Computed values

Task: estimate the optB88-vdW//rev-vdW-DF2 result for CHC adsorbed on Ir(100) (remark: the same calculation in rev-vdW-DF2 missed its lab check).
Answer: E<sub>form</sub> using CH<sub>4</sub> gas and H<sub>2</sub> gas as references 1.74 eV